Calculated properties

[RPBE//rev-vdW-DF2] the reaction CCO* → CO* + C* on Ru(10-15): forward activation barrier from the adsorbed reactant = 0.44 eV
[transition-state theory on RPBE//r2SCAN+rVV10] α-cristobalite SiO2(101) with 4.9 Si-H per nm², etch step (*O)3SiH + HCl(g) → (*O)2SiHCl + *OH (HCl breaking the Si-O back bond), simulation cell of 1.63 nm² (remark: r2SCAN+rVV10 missed its lab check on barriers): log₁₀ of the barrier-crossing rate (s⁻¹ per free site) from the gas phase at 25 °C and 1 Torr = -22.4, log₁₀ of the barrier-crossing rate (s⁻¹ per free site) from the gas phase at 250 °C and 1 Torr = -11.8, log₁₀ of the barrier-crossing rate (s⁻¹ per free site) from the gas phase at 600 °C and 1 Torr = -6.1